Calculated properties

Compound  Symmetry  Functional  Result
Ba2HgF8  Immm, orthorhombic  HSE06  computed direct gap Eg^dir 0.27 eV
In3O4F  Cc, monoclinic  r²SCAN  average In Bader charge 1.99 e; average O Bader charge -1.29 e; average F Bader charge -0.79 e
NbNiGe2  P4/nmm, tetragonal  r²SCAN  d ln μ/d ln V of the magnetic moment μ 0.61; K 163 GPa
Ba5Bi2OS  P4/mmm  r2SCAN shifted to the HSE06 gap + spin-orbit coupling  refractive index in the long-wavelength limit 2.93; ε∞ 8.56; 589 nm refractive index 3.02; long-wavelength refractive-index anisotropy 0.092; birefringence Δn at 589 nm 0.169; direct absorption edge (α = 1 μm⁻¹) 0.62 eV
BaInF5  Immm, orthorhombic  r²SCAN  pressure derivative of the band gap 35.2 meV/GPa; computed band gap volume deformation potential -1.98 eV; computed V(∂Eg^dir/∂V) -4.62 eV; K 56.1 GPa
C17H14S  P-1, triclinic  r2SCAN+rVV10  computed Eg 3.3 eV
Y7Ir2S2  Imm2, orthorhombic  r²SCAN  C44 29.3 GPa; C55 49.0 GPa; C66 45.0 GPa
Cs2UI5Cl  I4mm, tetragonal  r2SCAN+U  average Cs Bader charge 0.87 e; average U Bader charge 2.10 e; average I Bader charge -0.63 e; average Cl Bader charge -0.68 e
Rb5Pu2F12  C2/m  r2SCAN+U  saturation magnetization 0.28 T; DOS spin polarization at EF 100 %
In3GaN4  Cm  r²SCAN  C44 62.5 GPa; C55 72.3 GPa; C66 58.5 GPa; C15 14.7 GPa; C25 -7.6 GPa; C35 -5.4 GPa
Y4GeAs2S  P2/m, monoclinic  r²SCAN  product of resistivity and electron mean free path along the least favourable axis 89.0 ×10⁻¹⁶ Ω m²
D024 HfPt3  P63/mmc  r²SCAN  bulk modulus B0 251 GPa
WMoRuRh  Pmmm, orthorhombic  r²SCAN  average Bader volume of W 14.2 Å3; average Bader volume of Mo 13.3 Å3; average Bader volume of Ru 15.4 Å3; average Bader volume of Rh 15.5 Å3
Ru3AuAl4  Pmmm, orthorhombic  r²SCAN  C44 131 GPa; C55 114 GPa; C66 123 GPa
Ba3CaSi2O8  P-3m1, trigonal  r²SCAN  rigidity modulus 52.4 GPa; modulus of elasticity 132 GPa; Poisson's ratio σ 0.26; calculated density 4.95 g cm⁻³; K 90.9 GPa; universal anisotropy index A^U 0.42
CuAu  C2/m, monoclinic  r²SCAN  real part of the dielectric function at 633 nm -9.9; imaginary dielectric function ε2(633 nm) 9.1